First-principles data

clean (111) surface of copper in comparison with amorphous InGaZnO$_{4}$ bearing 6.9 OH per square nanometer, initial uptake of tetrakis(tert-butoxo)hafnium with no inhibitor, precursor pressure of 10 Pa; transition-state theory on rev-vdW-DF2//r2SCAN+rVV10 (no better than guessing on published processes) (remark: this method missed its lab check on sticking probabilities; first steps on ideal surfaces, not a film's selectivity; one patch of a glass that a learned potential made; the slab has a lower form; this approach missed its lab check on selectivity; uptake on InGaZnO4 may be too high); log10 uptake rate on Cu(111) minus log10 uptake rate on InGaZnO$_{4}$ at 150 °C: -5.1